DFT results

With B3LYP-D4/C-PCM with no outer waters, we obtain for [TiOF(H₂O)₄]+ in aqueous media (dist. oct., spin mult. 1) a titanium–fluorine bond length of 1.840 Å, a Ti–O bond length for the oxo ligand of 1.632 Å, a distance from Ti to the nearest coordinated water oxygen of 2.104 Å and a maximum Ti–O distance to coordinated water of 2.387 Å.

Calculations on Nb substituting for Al at the (112) antiphase boundary in ruthenium aluminide (RuAl) [Pm-3m] (1/2[11-1] shift, after a sideways translation away from the ideal geometry) with PBEsol on r2SCAN geometries (remark: not checked against measurements; may be too low, as whole planes slid) yield a segregation energy at the site closest to the fault plane (negative = bound) of 0.239 eV and an E_seg at the most stable site near the fault, negative for binding of 0.225 eV.